Simulation summary

Calculations on the reaction O-H* + Hf(OiPr)4 → O-Hf(OiPr)3* + iPrOH (Hf(OiPr)4 = tetraisopropoxohafnium) on wz-CoO(0001) with 5.7 bridging OH nm⁻², as a model of the native oxide on cobalt (surface cell area 1.40 nm², p = 10 Pa) with transition-state theory on HSE06-D3(BJ)//r2SCAN+rVV10 (remark: r2SCAN+rVV10 missed its lab check on sticking probabilities; includes a rearrangement of the surface) yield an E_a(from adsorbed state, 250 °C) in the Arrhenius rate law of 0.40 eV and a log10(k/s⁻¹) from the adsorbed state at 250 °C of 9.3.
With transition-state theory on HSE06-D3(BJ)//r2SCAN+rVV10, we obtain for the reaction N-H* + hexyne → N-(hexyne·H)* (hexyne = 3-hexyne) on AlN(0001) with a mixed 3:1 NH2:NH3 termination, one group on every top Al atom (surface cell area 1.00 nm², p = 10 Pa) (remark: r2SCAN+rVV10 missed its lab check on sticking probabilities; a higher saddle may lie on the way; a lower path may exist; the polar slab has an unscreened field) an E_a(from adsorbed state, 250 °C) in the Arrhenius rate law of 1.94 eV, a log10(k/s⁻¹) from the adsorbed state at 250 °C of -7.4, a log10(k_rev/s⁻¹) at 250 °C of -4.4 and a lg(r_f / s⁻¹) per site, reverse reaction excluded, T = 250 °C of -15.4.
Calculations on the reaction O-H* + MoOF4 → O-MoOF3* + HF at a full inhibitor layer of (dimethylamino)trimethylsilane (bound by SiMe3(NMe2) + H* → SiC3H9* + C2H7N; 2.8 per nm²), less one molecule per cell, on amorphous SiO2 with 4.1 OH per nm² (1.45 nm² cell, gas at 10 Pa) with transition-state theory on HSE06-D3(BJ)//r2SCAN+rVV10 (remark: not checked against measurements; one patch of a glass that a learned potential made; the slab has a lower form; with estimated vibrations) yield an E_a(from adsorbed state, 400 °C) in the Arrhenius rate law of 1.02 eV, a log10(k/s⁻¹) from the adsorbed state at 400 °C of 5.6, a log10(k_rev/s⁻¹) at 400 °C of 7.9, an Arrhenius activation energy for product desorption into the gas phase at 400 °C of 0.52 eV, a decadic logarithm of the rate constant for release of the gaseous product from the surface in s⁻¹ at 400 °C of 11.3 and a base-10 logarithm of the reactive sticking coefficient, 400 °C of -5.8.
Calculations on the reaction MoF6 → MoF5* + F* at a full inhibitor layer of acetylacetone (enol) (bound by Hacac → C5H7O2* + ½ H2; 3.4 per nm²) on TiN (100), bare (surface cell area 1.78 nm², p = 10 Pa) with transition-state theory on r2SCAN+rVV10 (remark: not checked against measurements; each molecule is taken to wait as the bound ion; from a constrained structure, not a true saddle; its electronic state is in doubt; the adsorbed precursor is ionized, so this holds only at about one per cell; the top may be a constrained point on the way into the layer; with estimated vibrations) yield an E_a(from adsorbed state, 400 °C) in the Arrhenius rate law of 1.47 eV, a log10 of the forward prefactor in s⁻¹ at 400 °C, with the adsorbed state as the initial state of 12.2, a log10(k/s⁻¹) from the adsorbed state at 400 °C of 1.2 and a lg(r_f / s⁻¹) per site, reverse reaction excluded, T = 400 °C of 1.2.
Calculations on the reaction [C4H9O3P]H* + MoCl5 → [C4H9O3P]MoCl4* + HCl at a full inhibitor layer of butylphosphonic acid (bound by BuPO3H2 + OH* → PC4H10O3* + H2O; 4.7 per nm²) on amorphous Ta2O5 with 4.7 OH per nm² (1.27 nm² cell, gas at 10 Pa) with transition-state theory on r2SCAN+rVV10 (remark: not checked against measurements; an unconfirmed saddle; one patch of a glass that a learned potential made; the slab has a lower form; with estimated vibrations) yield an E_a(from adsorbed state, 400 °C) in the Arrhenius rate law of 2.37 eV, a log10 of the forward prefactor in s⁻¹ at 400 °C, with the adsorbed state as the initial state of 12.8, a log10(k/s⁻¹) from the adsorbed state at 400 °C of -4.9 and a base-10 logarithm of the reactive sticking coefficient, 400 °C of -17.9.
Calculations on the reaction HfCp2Me2 → C12H15Hf* + H* (by C-H scission; HfCp2Me2 = bis(cyclopentadienyl)dimethylhafnium) on bare Pt(111) slab (surface cell area 1.07 nm², p = 10 Pa) with transition-state theory on rev-vdW-DF2//r2SCAN+rVV10 (remark: this method missed its lab check on sticking probabilities; a lower, reacted state exists; its electronic state is in doubt; with estimated vibrations) yield an E_a(from adsorbed state, 250 °C) in the Arrhenius rate law of 0.14 eV, a log10(k/s⁻¹) from the adsorbed state at 250 °C of 11.4, a log10(k_rev/s⁻¹) at 250 °C of 5.1 and a base-10 logarithm of the reactive sticking coefficient, 250 °C of 0.0.
Calculations on the reaction HfCl4 → HfCl3* + Cl* on bare Cu(110) slab (surface cell area 1.08 nm², p = 10 Pa) with transition-state theory on rev-vdW-DF2//r2SCAN+rVV10 (remark: this method missed its lab check on sticking probabilities; the saddle may be that of another motion) yield an E_a(from adsorbed state, 250 °C) in the Arrhenius rate law of 0.57 eV, a log10(k/s⁻¹) from the adsorbed state at 250 °C of 7.8, a log10(k_rev/s⁻¹) at 250 °C of 10.7 and a lg(r_f / s⁻¹) per site, reverse reaction excluded, T = 250 °C of 4.1.
With transition-state theory on optB88-vdW//r2SCAN+rVV10, we obtain for the reaction Mo(NtBu)2(NMe2)2 → Mo(NtBu)(NMe2)2* + NtBu* (Mo(NtBu)2(NMe2)2 = bis(tert-butylimido)bis(dimethylamido)molybdenum) at a full inhibitor layer of (dimethylamino)trimethylsilane (bound by SiMe3(NMe2) → SiC5H14N* + ½ H2; 2.0 per nm²), less one molecule per cell, on bare Mo(110) (1.54 nm² cell, gas at 10 Pa) (remark: not checked against measurements; the inhibitors move aside, over an unknown barrier; with estimated vibrations) an E_a(from adsorbed state, 250 °C) in the Arrhenius rate law of 0.58 eV, a log10(k/s⁻¹) from the adsorbed state at 250 °C of 7.5, a log10(k_rev/s⁻¹) at 250 °C of 6.2 and a lg(r_f / s⁻¹) per site, reverse reaction excluded, T = 250 °C of 4.1.
Calculations on the reaction O-H* + MoO2Cl2 → O-MoO2Cl* + HCl at a full inhibitor layer of (dimethylamino)trimethylsilane (bound by SiMe3(NMe2) + H* → SiC3H9* + C2H7N; 2.0 per nm²), less one molecule per cell, on β-phase Si3N4(0001) covered by 6.0 OH and 6.0 NH per nm² (surface cell area 1.50 nm², p = 10 Pa) with transition-state theory on HSE06-D3(BJ)//r2SCAN+rVV10 (remark: not checked against measurements; the slab has a lower form; with estimated vibrations) yield an E_a(from adsorbed state, 400 °C) in the Arrhenius rate law of 0.77 eV, a log10(k/s⁻¹) from the adsorbed state at 400 °C of 7.5, a log10(k_rev/s⁻¹) at 400 °C of 10.1, an Arrhenius activation energy for product desorption into the gas phase at 400 °C of 0.24 eV, a decadic logarithm of the rate constant for release of the gaseous product from the surface in s⁻¹ at 400 °C of 13.0 and a base-10 logarithm of the reactive sticking coefficient, 400 °C of -3.1.
With transition-state theory on optB88-vdW//r2SCAN+rVV10, we obtain for the reaction Hf(NMe2)4 → C8H23HfN4* + H* (by C-H scission; Hf(NMe2)4 = tetrakis(dimethylamido)hafnium) at a full inhibitor layer of butanal (bound by butanal → C4H7O* + ½ H2; 4.0 per nm²) on bare W(110) (1.48 nm² cell, gas at 10 Pa) (remark: not checked against measurements; an unconfirmed saddle; with estimated vibrations) an E_a(from adsorbed state, 250 °C) in the Arrhenius rate law of 1.26 eV, a log10(k/s⁻¹) from the adsorbed state at 250 °C of -3.6 and a base-10 logarithm of the reactive sticking coefficient, 250 °C of -15.1.
Calculations on the reaction Si-H* + Si2Cl6 → Si-Cl* + SiH(SiCl3)Cl2 on Si(100)-2×1:H, with a single H on every dimer atom (surface cell area 1.18 nm², p = 10 Pa) with transition-state theory on optB88-vdW//r2SCAN+rVV10 (remark: r2SCAN+rVV10 missed its lab check on sticking probabilities) yield an E_a(from adsorbed state, 250 °C) in the Arrhenius rate law of 1.39 eV, a log10(k/s⁻¹) from the adsorbed state at 250 °C of -0.7, a log10(k_rev/s⁻¹) at 250 °C of -0.1 and a base-10 logarithm of the reactive sticking coefficient, 250 °C of -12.7.
Calculations on the reaction C4H12NOSi* + H2 → C4H13NOSi + H* at a full inhibitor layer of bis(dimethylamino)dimethylsilane (bound by SiMe2(NMe2)2 + H* → SiC4H12N* + C2H7N; 2.3 per nm²) on hydroxylated m-ZrO2(-111) with 4.5 × 10¹⁴ bridging OH/cm² (surface cell area 1.33 nm², p = 10 Pa) with transition-state theory on ωB97M-V//r2SCAN+rVV10 (remark: r2SCAN+rVV10 missed its lab check on layers' densities and losses; a higher saddle may lie on the way; with estimated vibrations) yield an E_a(from adsorbed state, 250 °C) in the Arrhenius rate law of 1.92 eV, a log10(k/s⁻¹) from the adsorbed state at 250 °C of -7.0, a log10(k_rev/s⁻¹) at 250 °C of 11.8 and a base-10 logarithm of the reactive sticking coefficient, 250 °C of -23.3.